| crystal | symmetry | system | functional | remark | result |
|---|---|---|---|---|---|
| ScTaO4 | I-4m2 | - | PBEsol | - | lowest zone-center optical phonon frequency (negative if imaginary) 104.9 cm-1; mean clamped-ion dielectric constant 4.757; long-wavelength refractive index n∞ averaged over polarisation directions 2.181; ne − no -0.080 |
| B2FeO6Y | R-3 | - | PET-OMat-S (machine-learned potential) | not the ground state | lowest zone-center optical phonon frequency (negative if imaginary) 135.3 cm-1 |
| InNZr2 | P6_3/mmc | +2% biaxial strain in the (11-20) plane | HSE12 | - | lowest zone-center optical phonon frequency (negative if imaginary) 62.14 cm-1 |
| HMgPRa | P3m1 | +1% biaxial strain in the (0001) plane | PBEsol | - | lowest zone-center optical phonon frequency (negative if imaginary) 124.7 cm-1; mean clamped-ion dielectric constant 8.031; long-wavelength refractive index n∞ averaged over polarisation directions 2.834; ne − no -0.091 |